## grain boundary diffusion of Zn along the Σ5 (310)[001] symmetric tilt grain boundary in fcc Rh
RPBE results
remark: the same calculation in r2SCAN missed its lab check
Zn_Rh–V_Rh pair migration barrier along [001]: 0.88 eV
Zn_Rh–V_Rh pair migration barrier along [1-30]: 0.88 eV
migration activation energy Em of interstitial(cy) Zn parallel to [001]: 1.38 eV